ZrGeO$_4$ in #88 by GGA-PBEsol -> Hill-averaged shear modulus G$_H$ 91.56 GPa, Young's modulus (Voigt–Reuss–Hill average) 241.7 GPa, C$_{11}$ 407.7 GPa, C$_{12}$ 174.8 GPa, C$_{13}$ 137.2 GPa, C$_{33}$ 322.6 GPa
Ti$_2$AgCu in #99 by HSE -> lowest zone-center optical phonon frequency (negative if imaginary) 154.0 cm⁻¹